First-principles data

ordered Mg₀.₇₅Cd₀.₂₅O (Pm-3m), +1% isotropic strain within the (001) plane by PBEsol -> mass per unit volume 4.816 g/cm^3, average distance from each atom to its closest neighbor 2.181 Å, min. Cd–1NN distance 2.181 Å, longest Cd–X distance (X = first-shell neighbor) 2.220 Å, out-of-plane strain normal to (001) -0.774 %
Na₃CaLaSe₄ (P-43m) by PBEsol -> atomic volume 32.1 Å^3/atom